We ran PBEsol ΔSCF on r2SCAN+rVV10 geometries on an S atom (bonded to O and Cl, and to O of the surface; accepting an H bond from O) of intact adsorbed SOCl2 on hydroxylated monoclinic HfO2(-111), with 2.3 terminal OH and 2.3 bridging OH per nm² (coverage 0.76 per nm²) (remark: not checked against measurements; partly dissociated, with a bond stretched by over 18%; at best metastable, as a reacted form is lower; less sure, as electrons probably drifted into a level that the hole pulls down) and found that its core-level S 2p3/2 binding-energy shift (relative to S bonded to O and 2 Cl in gaseous SOCl2) is -2.46 eV.

When an S atom (in OS; bonded to O, and to Ta of the surface) of reacted SOCl2 (split into OS (on Ta) and 2 × Cl (on Ta)) on clean, distorted cubic TaN(100) surface (coverage 0.65 per nm²) is calculated with RPBE ΔSCF on r2SCAN+rVV10 geometries (remark: not checked against measurements; the thin slab distorts; the surface is metastable, as it has a lower form; the slab is probably too thin, so it may be 0.4 eV off; other products may be lower), the core-level S 2p3/2 binding-energy shift (relative to S bonded to O and 2 Cl in gaseous SOCl2, after adding the adsorbate-free surface's work function) is -8.75 eV.